compound	method	C-N distance in the transition state (breaking bond) [Å]	magnitude of the transition state's imaginary frequency (rigid slab) [cm-1]	net Bader charge on the adsorbate in the transition state [e]	zero-point correction to the forward barrier [eV]
decomposition of adsorbed CH2CNCH to adsorbed CH2CN and adsorbed CH on Co/Si-terminated CoSi2(110)	rev-vdW-DF2	2.25	241	-2.73	-0.07